Computed values

At the DFT-HSE06 level, the ZrPd2Si2(010) surface (space group Cmc21, orthorhombic) (d_slab = 22.4 Å) (remark: doubtful: it includes the strain energy of another functional's geometry) shows a surface energy of 1.96 J m-2.
According to DFT-HSE06, the (11-20) surface of SrCuBi (space group R3m) (9.1 Å film) has an ionization potential of 3.58 eV.